Calculated properties

Compound, Symmetry, Method, Rigidity modulus [GPa], Elastic modulus [GPa]
SnKSb, "P6_3mc, No. 186", r2SCAN+rVV10, 16, 40
Sc2NaPS2, "P-3m1, No. 164", r2SCAN+rVV10, 48, 117